DFT results

Formula, Space group, System, lab value, Method, Bulk modulus B_0 [GPa]
AuAlS₂, P4/mmm, -, -, rev-vdW-DF2, 99
SnSF₂, P4/mmm, -, -, AM05, 50
lead(II) telluride, Fm3̄m, at 4 GPa, PbTe (Fm-3m) at ambient pressure: bulk modulus 40.1 GPa, PBE, 56
KBiO3, Pm-3m, on the lattice of KNbO3, -, PBE, 197
AgTiCo₆C₂, P4/mmm, -, -, MACE-MPA-0 (machine-learned potential), 200
AlB₅As₆, P6̄m2, -, -, SevenNet-l3i5+D3(BJ) (machine-learned potential), 47
Pt₂AgZn, P4/mmm, -, -, PET-OMAD-S (machine-learned potential), 178
CdSc₂O₄, Fd3̄m, -, -, SevenNet-0 (machine-learned potential), 134
zinc-blende Si₀.₅Ge₀.₅, -, -, -, r2SCAN, 88
zinc-blende gallium(III) phosphide, F4̄3m, -, "bulk modulus 88.8 GPa (single crystal, 300 K, from single-crystal elastic constants)", LDA, 90
cristobalite-type aluminium phosphate, I4̄, -, "AlPO4 (berlinite, P3121): bulk modulus 29.3 GPa (298 K, adiabatic, constant electric field)", MACE-MPA-0 (machine-learned potential), 23
MnCo, Pm3̄m, -, -, PET-OMat-S (machine-learned potential), 166
Al2AsP, P3m1, -, -, PET-OMat-S (machine-learned potential), 75
CrFe₃Si₄, R3, -, -, PET-OMat-S (machine-learned potential), 193
fcc platinum, -, -, bulk modulus 277 GPa (fcc), r2SCAN, 266
HgZn3S2Se2, P3m1, -, -, SevenNet-0 (machine-learned potential), 56
ordered GeS₀.₂Te₀.₈, I4/mmm, -, -, PET-OMAD-S (machine-learned potential), 53
CoPdNi₂, R3m, -, -, EAM (force field), 161
ordered Ge₁.₅Si₀.₅C, P6₃/mmc, -, -, SevenNet-l3i5 (machine-learned potential), 124
body-centered cubic potassium metal, -, -, "bulk modulus 3.1 GPa (bcc, 298 K)", r²SCAN+D4, 3
Na, Im-3m, -, bulk modulus 6.815 GPa (bcc), PBE, 8
ordered HgS₀.₁₂₅Se₀.₃₇₅Te₀.₅, C2/m, -, -, PET-MAD-S 1.6 (machine-learned potential), 57
Lu2GaAlO6, R3, -, -, PBEsol, 193
diamond-cubic Ge, Fd-3m, at 3 GPa, "Ge (4-coordinated, Fd-3m) at ambient pressure: bulk modulus 75 GPa", GFN1-xTB (tight binding), 84